Formula, Space group, System, Theory, Remark, Result
O at an interstitial site in a-InGaZnO₄, -, "at a site where it rests at charge 0 as a peroxide ion, with O bonded to Ga at 2.05 Å, and O bonded to In at 2.15 Å, In at 2.21 Å, In at 2.65 Å", HSE06 (relaxed in HSE06), "a learned potential made the glass; not checked against measurements, and a related check on crystals missed; one site in one model; includes a lasting rearrangement of the glass", effective correlation energy U -0.68 eV
HfZrO4, Pc, "interstitial N, net spin 0 μB at charge +3 and 1 μB at charge +2, in a metastable form at charge +3", HISS, "the host also self-traps holes; such barriers missed their lab check, and real ones can be far lower", classical capture barrier from the configuration-coordinate curves (hole capture at charge +2) 0.00 eV; Marcus capture barrier (hole capture at charge +2) 0.00 eV
N vacancy close to the Si₃N₄/Al₀.₂₅Ga₀.₇₅N interface for the two polar orientations of Al₀.₂₅Ga₀.₇₅N, -, "1.4 Å into the Al₀.₂₅Ga₀.₇₅N from interface 1, the metal face, (0001), of Al₀.₂₅Ga₀.₇₅N against Si₃N₄, site bonded to 4 Ga", r²SCAN, one site in one model; a metastable level in HSE06; the same calculation in HSE06 missed its lab check, transition level above valence band of Al0.25Ga0.75N (+3/+2) 0.14 eV; transition level above valence band of Al0.25Ga0.75N (+2/+1) 0.04 eV
clean Cu(110) surface, -, "O atom (in ClMoO2; bonded to Mo, and to Cu of the surface) of the adsorbed product of the step MoO2Cl2 → MoO2Cl* + Cl*, coverage 0.93 × 10¹⁴ cm⁻²", PBEsol ΔSCF on r2SCAN+rVV10 geometries, not checked against measurements; not fully relaxed in its magnetic state; the product may have lower forms, "core-level O 1s binding-energy shift (relative to O bonded to Mo in gaseous MoO2Cl2, after adding the adsorbate-free surface's work function) -3.49 eV"
β-Ga2O3, C2/m, "N on O's site next to Zn on Ga's site, charge +3, at a 4-fold site of Ga and a 3-fold site of O, C1 but nearly Cs symmetry, local vibrational mode: the highest of 2", r²SCAN, "its lab check passed, but had no case like this", harmonic wavenumber 1021 cm-1; harmonic wavenumber (¹⁵N in place of ¹⁴N at the defect's N) 1001 cm-1
RhSi, Pnma, "He migration by the interstitial mechanism, on the way He takes a site of Si and pushes that atom out, in the slowest direction, along [100]", r2SCAN + harmonic transition-state theory, not checked against measurements, log10 of the diffusivity in m²/s (100 °C) -21.6; log10 of the diffusivity in m²/s (400 °C) -14.4; log10 of the diffusivity in m²/s (800 °C) -11.2; activation energy of diffusion (Arrhenius slope at 400 °C) 1.18 eV; log10 of the diffusion prefactor D0 in m²/s (400 °C) -5.6
bare Nb(110), -, "ordered monolayer of the thiol C6H6S (R-SH → RS* + ½ H2, R = phenyl), 5.21 molecules per nm², 2 per cell", rev-vdW-DF2, not checked against measurements, "reaction energy per molecule (from the uncoated surface and the gas, negative if favourable) -2.84 eV; reaction energy per area (from the uncoated surface and the gas, negative if favourable) -14.8 eV/nm²; work function of the uncoated surface 4.71 eV"
product complex of the gas-phase abstraction Co(acac)2 + NH2 → Co(CH3C(O)CHC(CH2)O)(acac) + NH3, -, quintet; acac: acetylacetonate, ωB97X-D3(BJ), -, C-H distance (bond that the reaction breaks) 5.98 Å; C-H Mayer bond order (bond that the reaction breaks) 0.00; N-H distance (bond that the reaction forms) 1.01 Å; N-H Mayer bond order (bond that the reaction forms) 0.98
low quartz (O₂Si), -, "(Ge_{Si}–Mg_{Si}) defect complex, charge -1, spin 1/2, about C1 symmetry, nucleus: Ge with 4 O at 1.73 to 1.74 Å, part of the defect, 1.74 Å from the atom with the most spin", r2SCAN on HSE06 geometries, "HSE06, which gave the structure, may spread the hole too far", quadrupole coupling eQVzz/h of ⁷³Ge 22.2 MHz; net spin on the atom (in its Voronoi cell) -0.005 electrons
ferroelectric orthorhombic HfO₂, -, "(N_{O}–Sc_{Hf}) defect complex, q = +3, S = 1/2, 3-fold coordinated O site with a mean Hf–O distance of 2.10 Å, approximate C1 symmetry", HSE, the electron may be partly the host's own, net spin on all the Hf atoms 0.02 electrons; net spin on all the N atoms 0.57 electrons; net spin on all the O atoms 0.40 electrons; net spin on all the Sc atoms 0.01 electrons
CH₃CH(CH₃)OH* → CH₃CH(CH₂)OH* + H* on Ru(0001) at a DMPD precoverage of 1.3 nm⁻², -, "1.59 nm² cell, dmpd: 2,4-dimethylpentadienyl", harmonic transition-state theory on optB88-vdW//rev-vdW-DF2, "the same calculation in rev-vdW-DF2 missed its lab check on clean surfaces' barriers; any barrier to entering the layer is left out; may be too fast, as any rise to the separated fragments isn't counted", "log10 of the reaction probability per collision from the gas (300 °C, if the layer doesn't block it) -3.2"
splitting of the silicon model compound Si(SiH₃)(OH)₂-SiH₃ at the Si-Si bond by the HF₂⁻ anion in water, -, "microsolvated with 1 extra H2O, 1 mol·L⁻¹ etchant, associative (via adduct)", PBE0-D3(BJ)/SMD//B3LYP-D4, this method missed its lab check; the change with temperature is unreliable; with so few waters the barrier may be far off, "log10 of the Eyring rate per bond in s⁻¹ (80 °C, 1 mol/L of etchant) 2.8"
reaction Rh(acac)(cod)* → Rh(cod)* + acac* on Rh(111) precovered with 23.5 B per nm², -, "1.57 nm² cell, acac: acetylacetonate, cod: 1,5-cyclooctadiene", harmonic transition-state theory on RPBE//rev-vdW-DF2, "the surface itself rearranges; an adsorbed state may be short-lived; the layer has a lower arrangement that the search missed; the barrier may be far too high, as the path may not begin at the reactant's lowest pose; the saddle has no imaginary mode on a rigid slab; the search may have missed a lower arrangement of the layer; DFT didn't follow the whole path; the saddle is mainly another motion than the bond's breaking; may be too fast, as any rise to the separated fragments isn't counted", log10 of the forward rate constant in s⁻¹ (200 °C) 8.9; log10 of the forward rate constant in s⁻¹ (300 °C) 9.6; log10 of the forward rate constant in s⁻¹ (400 °C) 10.1
TiN, Fm-3m, "Ca migration by the vacancy mechanism, on Ti's site, paired with a vacancy of Ti, rich limits set by the pure elements or spontaneous vacancies, ignoring other compounds", PBEsol on r2SCAN geometries, the same calculation in r2SCAN missed its lab check; diffusion in real samples may be far faster, activation energy of diffusion with equilibrium vacancies (Ti-rich) 6.38 eV; activation energy of diffusion with equilibrium vacancies (N-rich) 3.84 eV
CuAu-I ordered InGaAs2, P-4m2, "Ti on Ga's site, net spin 0 μB at charge +1 and 1 μB at charge 0", r2SCAN + one-dimensional multiphonon theory with HSE06 coupling, "one charge would lose its carrier to a band; other routes probably dominate; such values missed their lab check badly, and real capture can be far faster", direct multiphonon capture cross-section at 300 K (electron capture at charge +1) 8.4e-17 cm²; direct multiphonon capture cross-section at 300 K (hole capture at charge 0) 1.1e-19 cm²
the aqueous cleavage of the Ti-O bond of Ti(OH)3-OTi(OH)3 (a cluster model of TiO2) by HF2⁻, -, "6 further explicit waters, etchant at 1 mol/L, a path on which the metal first binds the new group", ωB97M-V/SMD//B3LYP-D4, "this method missed its lab check; includes the metal's uptake of water; the metal may hold too few waters; forms with a further bridge, which can be much lower, were left out", Gibbs energy of the product complex relative to the separated reactants (25 °C) -26.4 kJ/mol